DFT results

Mn2Cr2C (#123) by DFT-r2SCAN (remark: doubtful: it includes the strain energy of another functional's geometry) → ΔEf 0.4 eV/atom
Ni2CoRuSi8 (#160), external pressure of 6 GPa by DFT-r2SCAN → theoretical VBM–CBM gap 0.0 eV
Ge5Si3 (Cm), +2% biaxial strain in the (001) plane by Tersoff (force field) → volume 22 A^3/atom
Fe3Si (#225) by DFT-PBEsol (remark: without LO-TO splitting) → ω_max(Γ) 349 cm⁻¹
CoCdO2 (#166), (0001) biaxial strain, ε∥ = +3.6%, ε⊥ = 0 by DFT-PBEsol → mean NN distance 2.226 Å, shortest O nearest-neighbour distance 2.174 Å, longest O bond length in the first coordination shell 2.380 Å
Na6SbBi (#187), under uniaxial strain of +1% in the [1-100] direction, other dimensions fixed by PET-MAD-S 1.6 (machine-learned potential) (remark: without LO-TO splitting) → ω_max(Γ) 199 cm⁻¹
B3Al2Sb5 (#119) by optB88-vdW → theoretical minimum direct band gap 0.233 eV
Sn2Ge2SeS2Te (Pm), +1.6% uniaxial strain along [001], other dimensions held by rev-vdW-DF2 → hole effective mass mh* harmonically averaged over directions 0.444 m0, strain-induced change in total energy 0.864 meV per atom, stress along the uniaxial loading direction (positive for tension) 0.760 GPa